{"formula": "Mg4NiCu", "sg": "P4/mcc", "xc": "r2SCAN", "product of resistivity and electron mean free path along the least favourable axis [×10⁻¹⁶ Ω m²]": 15.0}
{"formula": "SrCuF6", "sg": "R-3m", "xc": "r2SCAN", "slope of ln(magnetic moment) vs. ln(volume)": 0.00, "bulk modulus [GPa]": 65.5}
{"formula": "Hf2TiN", "sg": "Immm", "xc": "r2SCAN", "unsigned quadrupole coupling constant (QCC) of Ti [MHz]": 49.1, "highest ν_NQR(Ti) [MHz]": 10.5, "main component Vzz of the EFG tensor at N [×10²¹ V/m²]": -1.75, "(Vxx − Vyy)/Vzz at the N site": 0.16, "unsigned quadrupole coupling constant (QCC) of N [MHz]": 0.866, "highest ν_NQR(N) [MHz]": 0.684}
{"formula": "Al2Co2Si", "sg": "P-3m1, no. 164", "xc": "r2SCAN", "unsigned quadrupole coupling constant (QCC) of Al [MHz]": 7.91, "highest ν_NQR(Al) [MHz]": 2.37, "main component Vzz of the EFG tensor at Si [×10²¹ V/m²]": 5.79, "(Vxx − Vyy)/Vzz at the Si site": 0.00}